Calculated properties

[r2SCAN+rVV10] α-cristobalite SiO2(101) with 4.9 single silanols per nm², etch step (*O)SiF3 + HF(g) + H2O(g) → *OH + H2O(g) + SiF4(g) (HF breaking the last Si-O back bond, with H2O as the proton's relay), 1.63 nm² cell: E_HOMO (slab, before reaction, vs. vacuum) = -8.27 eV, slab LUMO energy vs. vacuum before the reaction step = -1.60 eV, E_HOMO of the reacted slab (E_vac = 0, any gas product removed) = -8.09 eV, lowest unoccupied eigenvalue of the reacted slab, referenced to the vacuum level, with no gas-phase products present = -1.50 eV
[r2SCAN+rVV10] NH2/NH-terminated β-Si3N4(0001) (6.0 NH2/nm², 6.0 NH/nm²), etch step (*N)2(*NH)ZrF + HCl(g) → (*N)2ZrClF···*NH2 (HCl adding across the Zr-N back bond (to *NH); Zr in place of the reacting Si atom; the site also has a dative bond to *NH), 1.50 nm² cell: E_HOMO (slab, before reaction, vs. vacuum) = -4.56 eV, slab LUMO energy vs. vacuum before the reaction step = -0.73 eV, E_HOMO of the reacted slab (E_vac = 0, any gas product removed) = -5.05 eV, lowest unoccupied eigenvalue of the reacted slab, referenced to the vacuum level, with no gas-phase products present = -1.54 eV
[r2SCAN+rVV10] clean (001) face of ZrO2 in the monoclinic phase, etch step *ZrBr2 + HBr(g) → *ZrBr2-Br + H (on 1 O), where Br is shared with Zr (HBr splitting its H-Br bond; once the site has reacted with 2 HBr), 1.07 nm² cell (remark: the surface is metastable, as it has a lower form): E_HOMO (slab, before reaction, vs. vacuum) = -6.92 eV, slab LUMO energy vs. vacuum before the reaction step = -3.71 eV
[r2SCAN+rVV10] adsorbate-free Si0.5Ge0.5(100)-p(2×2) (buckled dimers), etch step CH2F2(g) → CH2F (on 1 Ge) + F (on 1 Si) (CH2F2 breaking its C-F bond), 1.22 nm² cell (remark: its k-points omit Γ, so the gap may be too wide; one random arrangement of the alloy): E_HOMO (slab, before reaction, vs. vacuum) = -5.29 eV, slab LUMO energy vs. vacuum before the reaction step = -4.72 eV
[r2SCAN+rVV10] Ge(111) surface with each topmost Ge atom bonded to one H atom, etch step (*Ge)GeH2Cl + H2O(g) → *GeH + GeH2Cl(OH)(g) (H2O breaking the last Ge-Ge back bond), 1.25 nm² cell (remark: its k-points omit Γ, so the gap may be too wide): E_HOMO (slab, before reaction, vs. vacuum) = -4.93 eV, slab LUMO energy vs. vacuum before the reaction step = -3.44 eV, E_HOMO of the reacted slab (E_vac = 0, any gas product removed) = -4.69 eV
[r2SCAN+rVV10] Si(100)-2×1 with the dangling bond of every dimer atom saturated by one Br, etch step (*Si)2SiBr2 + HF(g) → (*Si)SiBr2F + *SiH (HF breaking the Si-Si back bond; once the site has reacted with 1 Br2), 1.18 nm² cell (remark: includes the strain of a crowded layer; its k-points omit Γ, so the gap may be too wide; one ligand starts as a bridge to another atom): E_HOMO (slab, before reaction, vs. vacuum) = -5.82 eV, slab LUMO energy vs. vacuum before the reaction step = -4.41 eV
[r2SCAN+rVV10] hydroxylated monoclinic HfO2(-111), with 2.3 terminal OH, 2.3 bridging OH and 2.3 H2O per nm², reaction O-H* + Si2Cl6 → O-Si(SiCl3)Cl2* + HCl (first ligand exchange; SiCl3 = trichlorosilyl), 1.31 nm² cell: pre-reaction HOMO level of the slab relative to E_vac = -6.56 eV, energy of the slab's lowest unoccupied state relative to the vacuum level before reaction = -1.74 eV
[r2SCAN+rVV10] otherwise adsorbate-free AlN(10-10), reaction C2H5* + H* → C2H6(g) (recombinative desorption) at two top atoms that face each other across a trough (Al-C2H5 and N-H), 1.23 nm² cell (remark: its k-points omit Γ, so the gap may be too wide; the initial surface has a lower form): pre-reaction HOMO level of the slab relative to E_vac = -5.41 eV, energy of the slab's lowest unoccupied state relative to the vacuum level before reaction = -2.73 eV